First-principles data

Pr5Ni6In11 in Cmmm, (110) surface, ending in In over Pr and Ni by r2SCAN meta-GGA => E$_{vac}$ − E$_{F}$ 3.50 eV
monoclinic Ga$_{2}$BaSi$_{2}$O$_{8}$ in C2/c, K dopant on a Ba site, under the most favorable growth conditions for the defect by r²SCAN with HSE06 band edges (remark: further charges may be stable) => E$_{f}$(q = 0, E$_{F}$ = E$_{VBM}$) 1.83 eV, E$_{f}$(q = -1, E$_{F}$ = E$_{VBM}$) 3.42 eV
monoclinic K$_{6}$Si$_{2}$OS$_{6}$ in P2$_{1}$/c, (010) surface plane, top layer K, then S and K, from the bulk band edges by HSE06 hybrid DFT => conduction band minimum below the vacuum level -0.18 eV
tetragonal VLaO$_{4}$ in I4$_{1}$/amd, H interstitial defect by HSE06 hybrid DFT => ε(+1/0) − E$_{v}$ 3.20 eV, E$_{c}$ − ε(+1/0) 1.39 eV
Cu2CdSiTe2Se2 in Fmm2, (111) surface, ending in half a plane of Cd over Te, from the bulk band edges by HSE06 hybrid DFT => ionization potential 4.81 eV
rhombohedral indium hafnium iodide In$_{2}$HfI$_{6}$ in R$\bar{3}$ by HSE06 hybrid DFT => computed band gap of the monolayer 2.53 eV
rhombohedral scandium molybdenum oxide Sc$_{3}$MoO$_{6}$ in R$\bar{3}$, (10$\bar{1}$1) surface plane, top layer a half-occupied layer of Mo, then O, from the bulk band edges by HSE06 hybrid DFT => ionization potential 4.70 eV
β-Ga$_{2}$O$_{3}$, S–Zn defect pair (S$_\text{O}$–Zn$_\text{Ga}$) by HSE06 hybrid DFT => net magnetic moment of the defect with charge +3 0 μ_B, net magnetic moment of the defect with charge +1 0 μ_B, net magnetic moment of the defect with charge -1 0 μ_B
monoclinic ZrO2 in P21/c, Al on Zr's site next to N on O's site by PBE0 (remark: Al_Zr–N_O(+6) has rearranged away from the named sites; Al_Zr–N_O(+6) may not be converged; the host may rearrange around Al_Zr(+1)) => binding energy E$_{b}$ ((Al$_\text{Zr}$–N$_\text{O}$) (q = +6) formed from Al$_\text{Zr}$ (q = +1) + N$_\text{O}$ (q = +5), > 0 is attractive) 3.38 eV
trigonal Ba$_{3}$P$_{6}$O$_{6}$N$_{8}$ in P$\bar{3}$ by r²SCAN with HSE06 band edges => p-type doping limit above the VBM 1.45 eV, n-type doping limit below the CBM 2.31 eV
monoclinic yttrium copper selenide YCuSe$_{2}$ in C2/m, F dopant on a Se site, Wyck. 4i, x/a = 0.38, y/b = 0, z/c = 0.71 by r²SCAN with HSE06 band edges => ε(+1/-1) − E$_{v}$ 1.71 eV, E$_{c}$ − ε(+1/-1) 0.26 eV
monoclinic Ga$_{2}$TeS$_{2}$ in Cc, H interstitial defect by r²SCAN+rVV10 with HSE06 band edges => ε(+1/-1) − E$_{v}$ 1.55 eV, E$_{c}$ − ε(+1/-1) 0.98 eV
rhombohedral silver molybdenum sulfide AgMo$_{6}$S$_{8}$ in R$\bar{3}$, (10$\bar{1}$1) surface plane, top layer a half-occupied layer of Ag, then S by r2SCAN meta-GGA => directionally averaged tensile surface stress -0.8 N/m
Zn2O(SO4) in C2/m, (100) surface, ending in 2 O over Zn, from the bulk band edges by HSE06 hybrid DFT => conduction band minimum below the vacuum level 2.98 eV
Ag2BeSiS4 in I-4, S on Si's site by HSE06 hybrid DFT => ε(+2/+1) − E$_{v}$ 0.27 eV, E$_{c}$ − ε(+2/+1) 3.11 eV, ε(+1/0) − E$_{v}$ 1.04 eV, E$_{c}$ − ε(+1/0) 2.35 eV, ε(0/-1) − E$_{v}$ 1.37 eV, E$_{c}$ − ε(0/-1) 2.01 eV
tetragonal scandium niobium carbide ScNb$_{4}$C$_{4}$ in I4/m, (110) surface plane, top layer a half-occupied layer of Sc, then NbC by r2SCAN meta-GGA => surface energy per unit area 2.45 J/m²